the reaction Ru(acac)2(CO)2(g) + 25/2 O2(g) → Ru(s) + 12 CO2(g) + 7 H2O(g), acac: acetylacetonate by RPBE//rev-vdW-DF2 (remark: this method missed its lab check, putting depositions too far uphill) -> electronic energy change of the reaction, ΔE -51.25 eV, ΔG at 200 °C with each gas at 1 bar -54.42 eV, ΔG at 300 °C with each gas at 1 bar -55.11 eV, ΔG at 400 °C with each gas at 1 bar -55.80 eV